First-principles data

Formula & Case & Method & Remark & ¹⁷O quadrupolar coupling constant C_Q [MHz] \\
\hline
amorphous InGaZnO4 of low density (5.53 g/cm³) & O atom (bonded to 1 In, 1 Ga and 1 Zn; 3.68 Å from the defect) at an O vacancy (charge 0; the missing O was bonded to 1 In, 1 Ga and 1 Zn; nearest metals Zn at 1.4 Å, Ga at 1.7 Å, In at 1.9 Å, Zn at 2.8 Å and Zn at 3.4 Å) & LAK on r2SCAN geometries & such values missed their lab check; a learned potential made the glass & 3.82 \\